First-principles data

Crystal  Space group  System  Functional  Work function [eV]
BaPd2Ga  R-3m  (11-20) surface, 8.8 Å film  optPBE-vdW  3.4
SrLaO$_4$(010) slab  No. 8  4.1 Å thick  r²SCAN+D3(BJ)-ATM  4.6